{"compound": "Sc2Ta4O2Se11", "space_group": "No. 12", "method": "r²SCAN+rVV10, harmonic", "lowest optical phonon at Γ (negative if imaginary) by r2SCAN [cm⁻¹]": -116, "highest phonon at Γ without the LO shift by r2SCAN [cm⁻¹]": 817, "lowest phonon among the waves that double the cell (negative if imaginary) by r2SCAN [cm⁻¹]": -115, "most imaginary phonon (negative, or 0 if there is none) by r2SCAN [cm⁻¹]": -116, "highest phonon by r2SCAN with dispersion forces [cm⁻¹]": 817}
{"compound": "C11b Zr2Cu", "method": "r²SCAN, harmonic", "lowest optical phonon at Γ (negative if imaginary) by r2SCAN [cm⁻¹]": 126, "highest phonon at Γ without the LO shift by r2SCAN [cm⁻¹]": 214, "lowest phonon among the waves that double the cell (negative if imaginary) by r2SCAN [cm⁻¹]": 21, "most imaginary phonon (negative, or 0 if there is none) by r2SCAN [cm⁻¹]": 0, "top of the phonon spectrum by r2SCAN [cm⁻¹]": 214, "mean phonon frequency by r2SCAN [cm⁻¹]": 135}
{"compound": "RbKPtP2", "space_group": "No. 63", "system": "element: Rb", "method": "r²SCAN+rVV10, harmonic", "lowest optical phonon at Γ (negative if imaginary) by r2SCAN [cm⁻¹]": 41, "highest phonon at Γ without the LO shift by r2SCAN [cm⁻¹]": 507, "lowest phonon among the waves that double the cell (negative if imaginary) by r2SCAN [cm⁻¹]": 32, "most imaginary phonon (negative, or 0 if there is none) by r2SCAN [cm⁻¹]": 0, "top of the phonon spectrum by r2SCAN [cm⁻¹]": 508, "mean phonon frequency by r2SCAN [cm⁻¹]": 157}
{"compound": "CuF2", "space_group": "No. 61", "method": "harmonic phonons (r²SCAN, with PBEsol's Born charges)", "lowest optical phonon at Γ (negative if imaginary) by r2SCAN [cm⁻¹]": 36, "highest phonon at Γ without the LO shift by r2SCAN [cm⁻¹]": 529, "lowest phonon among the waves that double the cell (negative if imaginary) by r2SCAN [cm⁻¹]": 30, "most imaginary phonon (negative, or 0 if there is none) by r2SCAN [cm⁻¹]": 0, "top of the phonon spectrum by r2SCAN [cm⁻¹]": 562, "mean phonon frequency by r2SCAN [cm⁻¹]": 276}
{"compound": "K2LiCuTe2", "space_group": "No. 115", "system": "element: Cu", "method": "r²SCAN+rVV10, harmonic", "lowest optical phonon at Γ (negative if imaginary) by r2SCAN [cm⁻¹]": 65, "highest phonon at Γ without the LO shift by r2SCAN [cm⁻¹]": 341, "lowest phonon among the waves that double the cell (negative if imaginary) by r2SCAN [cm⁻¹]": 24, "most imaginary phonon (negative, or 0 if there is none) by r2SCAN [cm⁻¹]": 0, "top of the phonon spectrum by r2SCAN [cm⁻¹]": 343, "mean phonon frequency by r2SCAN [cm⁻¹]": 134}
{"compound": "NaCuH3", "space_group": "No. 221", "method": "r²SCAN, harmonic", "lowest optical phonon at Γ (negative if imaginary) by r2SCAN [cm⁻¹]": 192, "highest phonon at Γ without the LO shift by r2SCAN [cm⁻¹]": 1342, "lowest phonon among the waves that double the cell (negative if imaginary) by r2SCAN [cm⁻¹]": -305, "most imaginary phonon (negative, or 0 if there is none) by r2SCAN [cm⁻¹]": -305, "top of the phonon spectrum by r2SCAN [cm⁻¹]": 1370, "frequency of the octahedra's tilt (negative if imaginary) by r2SCAN [cm⁻¹]": 585}
{"compound": "Na3ZrSbO6", "space_group": "No. 167", "system": "element: Sb", "method": "r²SCAN, harmonic", "lowest optical phonon at Γ (negative if imaginary) by r2SCAN [cm⁻¹]": 56, "highest phonon at Γ without the LO shift by r2SCAN [cm⁻¹]": 669, "lowest phonon among the waves that double the cell (negative if imaginary) by r2SCAN [cm⁻¹]": -50, "most imaginary phonon (negative, or 0 if there is none) by r2SCAN [cm⁻¹]": -50, "top of the phonon spectrum by r2SCAN [cm⁻¹]": 674}
{"compound": "Mg3W2TeO12", "space_group": "No. 13", "system": "element: Te", "method": "r²SCAN, harmonic", "lowest optical phonon at Γ (negative if imaginary) by r2SCAN [cm⁻¹]": 73, "highest phonon at Γ without the LO shift by r2SCAN [cm⁻¹]": 921, "lowest phonon among the waves that double the cell (negative if imaginary) by r2SCAN [cm⁻¹]": 39, "most imaginary phonon (negative, or 0 if there is none) by r2SCAN [cm⁻¹]": 0, "top of the phonon spectrum by r2SCAN [cm⁻¹]": 934, "mean phonon frequency by r2SCAN [cm⁻¹]": 415}
{"compound": "Bi3SnIF", "space_group": "P-3m1", "method": "r²SCAN+rVV10, harmonic", "lowest optical phonon at Γ (negative if imaginary) by r2SCAN [cm⁻¹]": -78, "highest phonon at Γ without the LO shift by r2SCAN [cm⁻¹]": 254, "lowest phonon among the waves that double the cell (negative if imaginary) by r2SCAN [cm⁻¹]": -100, "frequency of the most imaginary phonon by r2SCAN with dispersion forces (negative, or 0 if there is none) [cm⁻¹]": -100, "top of the phonon spectrum by r2SCAN [cm⁻¹]": 254}
{"compound": "Rb2K2CdP2", "space_group": "No. 166", "system": "element: K", "method": "r²SCAN+rVV10, harmonic", "lowest optical phonon at Γ (negative if imaginary) by r2SCAN [cm⁻¹]": 41, "highest phonon at Γ without the LO shift by r2SCAN [cm⁻¹]": 350, "lowest phonon among the waves that double the cell (negative if imaginary) by r2SCAN [cm⁻¹]": 22, "most imaginary phonon (negative, or 0 if there is none) by r2SCAN [cm⁻¹]": 0, "top of the phonon spectrum by r2SCAN [cm⁻¹]": 377, "mean phonon frequency by r2SCAN [cm⁻¹]": 115}
{"compound": "BiPaO4", "space_group": "P4/mmm", "method": "r²SCAN, harmonic", "lowest optical phonon at Γ (negative if imaginary) by r2SCAN [cm⁻¹]": 80, "highest phonon at Γ without the LO shift by r2SCAN [cm⁻¹]": 584, "lowest phonon among the waves that double the cell (negative if imaginary) by r2SCAN [cm⁻¹]": 14, "most imaginary phonon (negative, or 0 if there is none) by r2SCAN [cm⁻¹]": 0, "top of the phonon spectrum by r2SCAN [cm⁻¹]": 638, "mean phonon frequency by r2SCAN [cm⁻¹]": 278}
{"compound": "wurtzite LaN", "method": "r²SCAN, harmonic", "lowest optical phonon at Γ (negative if imaginary) by r2SCAN [cm⁻¹]": 94, "highest phonon at Γ without the LO shift by r2SCAN [cm⁻¹]": 388, "lowest phonon among the waves that double the cell (negative if imaginary) by r2SCAN [cm⁻¹]": 56, "most imaginary phonon (negative, or 0 if there is none) by r2SCAN [cm⁻¹]": 0, "top of the phonon spectrum by r2SCAN [cm⁻¹]": 540, "mean phonon frequency by r2SCAN [cm⁻¹]": 240}
{"compound": "CsRbPtP2", "space_group": "Cmcm", "system": "element: Rb", "method": "r²SCAN+rVV10, harmonic", "lowest optical phonon at Γ (negative if imaginary) by r2SCAN [cm⁻¹]": 41, "highest phonon at Γ without the LO shift by r2SCAN [cm⁻¹]": 507, "lowest phonon among the waves that double the cell (negative if imaginary) by r2SCAN [cm⁻¹]": 21, "most imaginary phonon (negative, or 0 if there is none) by r2SCAN [cm⁻¹]": 0, "top of the phonon spectrum by r2SCAN [cm⁻¹]": 508, "mean phonon frequency by r2SCAN [cm⁻¹]": 145}
{"compound": "TiSCl", "space_group": "No. 59", "method": "r²SCAN+rVV10, harmonic", "lowest optical phonon at Γ (negative if imaginary) by r2SCAN [cm⁻¹]": 116, "highest phonon at Γ without the LO shift by r2SCAN [cm⁻¹]": 377, "lowest phonon among the waves that double the cell (negative if imaginary) by r2SCAN [cm⁻¹]": -47, "frequency of the most imaginary phonon by r2SCAN with dispersion forces (negative, or 0 if there is none) [cm⁻¹]": -47, "top of the phonon spectrum by r2SCAN [cm⁻¹]": 389}
{"compound": "NaZnP", "space_group": "No. 187", "system": "element: Na", "method": "r²SCAN, harmonic", "lowest optical phonon at Γ (negative if imaginary) by r2SCAN [cm⁻¹]": 116, "highest phonon at Γ without the LO shift by r2SCAN [cm⁻¹]": 349, "lowest phonon among the waves that double the cell (negative if imaginary) by r2SCAN [cm⁻¹]": 35, "most imaginary phonon (negative, or 0 if there is none) by r2SCAN [cm⁻¹]": 0, "top of the phonon spectrum by r2SCAN [cm⁻¹]": 393, "mean phonon frequency by r2SCAN [cm⁻¹]": 177}
{"compound": "CsRb2Ag3Sb2", "space_group": "No. 160", "system": "element: Rb", "method": "r²SCAN, harmonic", "lowest optical phonon at Γ (negative if imaginary) by r2SCAN [cm⁻¹]": 33, "highest phonon at Γ without the LO shift by r2SCAN [cm⁻¹]": 195, "lowest phonon among the waves that double the cell (negative if imaginary) by r2SCAN [cm⁻¹]": 17, "most imaginary phonon (negative, or 0 if there is none) by r2SCAN [cm⁻¹]": 0, "top of the phonon spectrum by r2SCAN [cm⁻¹]": 200, "mean phonon frequency by r2SCAN [cm⁻¹]": 75}
{"compound": "rock-salt ScSe", "system": "at: L", "method": "r²SCAN+rVV10, harmonic", "lowest optical phonon at Γ (negative if imaginary) by r2SCAN [cm⁻¹]": 244, "highest phonon at Γ without the LO shift by r2SCAN [cm⁻¹]": 244, "lowest phonon among the waves that double the cell (negative if imaginary) by r2SCAN [cm⁻¹]": 55, "most imaginary phonon (negative, or 0 if there is none) by r2SCAN [cm⁻¹]": 0, "top of the phonon spectrum by r2SCAN [cm⁻¹]": 246, "mean phonon frequency by r2SCAN [cm⁻¹]": 158}
{"compound": "Ag2PbBr4", "space_group": "No. 139", "method": "r²SCAN, harmonic", "lowest optical phonon at Γ (negative if imaginary) by r2SCAN [cm⁻¹]": 23, "highest phonon at Γ without the LO shift by r2SCAN [cm⁻¹]": 116, "lowest phonon among the waves that double the cell (negative if imaginary) by r2SCAN [cm⁻¹]": -28, "most imaginary phonon (negative, or 0 if there is none) by r2SCAN [cm⁻¹]": -28, "top of the phonon spectrum by r2SCAN [cm⁻¹]": 162}
{"compound": "Pa3Ir3Sb4", "space_group": "I-43d", "system": "element: Sb", "method": "r²SCAN, harmonic", "lowest optical phonon at Γ (negative if imaginary) by r2SCAN [cm⁻¹]": 68, "highest phonon at Γ without the LO shift by r2SCAN [cm⁻¹]": 193, "lowest phonon among the waves that double the cell (negative if imaginary) by r2SCAN [cm⁻¹]": 48, "most imaginary phonon (negative, or 0 if there is none) by r2SCAN [cm⁻¹]": 0, "top of the phonon spectrum by r2SCAN [cm⁻¹]": 193, "mean phonon frequency by r2SCAN [cm⁻¹]": 118}
{"compound": "Pt4ZnAlSi", "space_group": "P4/mmm", "method": "r²SCAN, harmonic", "lowest optical phonon at Γ (negative if imaginary) by r2SCAN [cm⁻¹]": 67, "highest phonon at Γ without the LO shift by r2SCAN [cm⁻¹]": 384, "lowest phonon among the waves that double the cell (negative if imaginary) by r2SCAN [cm⁻¹]": 49, "most imaginary phonon (negative, or 0 if there is none) by r2SCAN [cm⁻¹]": 0, "top of the phonon spectrum by r2SCAN [cm⁻¹]": 384, "mean phonon frequency by r2SCAN [cm⁻¹]": 173}
{"compound": "GaO(OH)", "space_group": "No. 160", "method": "r²SCAN+D4, harmonic", "lowest optical phonon at Γ (negative if imaginary) by r2SCAN [cm⁻¹]": 302, "highest phonon at Γ without the LO shift by r2SCAN [cm⁻¹]": 2559, "lowest phonon among the waves that double the cell (negative if imaginary) by r2SCAN [cm⁻¹]": 41, "most imaginary phonon (negative, or 0 if there is none) by r2SCAN [cm⁻¹]": 0, "top of the phonon spectrum by r2SCAN [cm⁻¹]": 2961, "mean phonon frequency by r2SCAN [cm⁻¹]": 697}
{"compound": "NiPtInSb", "space_group": "No. 156", "method": "r²SCAN, harmonic", "lowest optical phonon at Γ (negative if imaginary) by r2SCAN [cm⁻¹]": 116, "highest phonon at Γ without the LO shift by r2SCAN [cm⁻¹]": 233, "lowest phonon among the waves that double the cell (negative if imaginary) by r2SCAN [cm⁻¹]": 54, "most imaginary phonon (negative, or 0 if there is none) by r2SCAN [cm⁻¹]": 0, "top of the phonon spectrum by r2SCAN [cm⁻¹]": 238, "mean phonon frequency by r2SCAN [cm⁻¹]": 133}
{"compound": "CoNiBe3", "space_group": "No. 107", "system": "element: Ni", "method": "r²SCAN, harmonic", "lowest optical phonon at Γ (negative if imaginary) by r2SCAN [cm⁻¹]": 192, "highest phonon at Γ without the LO shift by r2SCAN [cm⁻¹]": 614, "lowest phonon among the waves that double the cell (negative if imaginary) by r2SCAN [cm⁻¹]": 130, "most imaginary phonon (negative, or 0 if there is none) by r2SCAN [cm⁻¹]": 0, "top of the phonon spectrum by r2SCAN [cm⁻¹]": 623, "mean phonon frequency by r2SCAN [cm⁻¹]": 392}
{"compound": "RuRhSb2", "space_group": "No. 14", "system": "element: Sb", "method": "r²SCAN, harmonic", "lowest optical phonon at Γ (negative if imaginary) by r2SCAN [cm⁻¹]": 76, "highest phonon at Γ without the LO shift by r2SCAN [cm⁻¹]": 243, "lowest phonon among the waves that double the cell (negative if imaginary) by r2SCAN [cm⁻¹]": 57, "most imaginary phonon (negative, or 0 if there is none) by r2SCAN [cm⁻¹]": 0, "top of the phonon spectrum by r2SCAN [cm⁻¹]": 255, "mean phonon frequency by r2SCAN [cm⁻¹]": 158}